[r2SCAN+rVV10 shifted to the HSE06 gap] C₉H₁₂N₂O₃S (P1̄): static index of refraction (electronic only) = 1.75, electronic dielectric constant = 3.06, n(589 nm) = 1.80, Δn(λ → ∞) = 0.402, Δn at 589 nm = 0.477, Abbe no. = 18